When polar orthorhombic (Pca21) ZrO2 with Al on 6.25% of the cation sites and compensating vacancies on 1.56% of the O sites ((111) film at -1% biaxial strain, one quasi-random Zr30Al2O63 cell, single domain, axis 1 the long one and 3 along the polarization as counted from fluorite) is calculated with DFT-r2SCAN (remark: not checked against measurements; the polar phase is strongly distorted; functionals disagree widely), the 33 component of the piezoelectric stress tensor e is -1.84 C/m2.
We ran DFT-HSE06 on polar orthorhombic (Pca21) ZrO2 with Y on 3.12% of the cation sites, Sc on 3.12% of the cation sites and compensating vacancies on 1.56% of the O sites (stress-free, one quasi-random Zr30YScO63 cell, single domain, axis 1 the long one and 3 along the polarization as counted from fluorite) (remark: not checked against measurements) and found that its 33 component of the piezoelectric stress tensor e is -1.19 C/m2, its 31 component of the piezoelectric stress tensor e is -1.67 C/m2, its 32 component of the piezoelectric stress tensor e is -1.56 C/m2, its 15 component of the piezoelectric stress tensor e is -0.26 C/m2 and its 24 component of the piezoelectric stress tensor e is 0.64 C/m2.